{"formula": "Hf adatom on suspended single-layer 1H-MoS2 with a single Re_Mo substitution", "case": "TS for passing through the sheet", "xc": "r2SCAN+rVV10", "d_min(Hf–Mo) [Å]": 2.91, "energy required to deform the sheet [eV]": 7.64}